With SOGGA, we obtain for BiSc3In2N6 (P3m1) a calculated band gap of 0.46 eV.
With LDA, we obtain for trigonal YAgSe$_2$ (No. 156) a calculated band gap of 1.43 eV.
With HSE06, we obtain for ScNaSSe (R3m) a calculated band gap of 2.60 eV.
With HSE06+D3(BJ), we obtain for trigonal BiSCl (No. 156) a calculated band gap of 2.28 eV. Experiment gives BiSCl (SbSI type, Pnma) a band gap of 1.89 eV.